Q: What does B2GP-PLYP-D3(BJ)//ωB97X-D3(BJ) give for the gas-phase ion-pair formation e⁻ + HfFCl → HfF⁺ + Cl⁻ + e⁻ (remark: not checked against measurements)?
A: The thermochemical threshold E_th(0 K) is 8.70 eV.

Task: estimate the B2GP-PLYP-D3(BJ)//ωB97X-D3(BJ) result for gas-phase dissociative attachment (e + Sn(NH2) → NH2 + Sn⁻) (remark: not checked against measurements).
Answer: thermochemical threshold E_th(0 K) 1.91 eV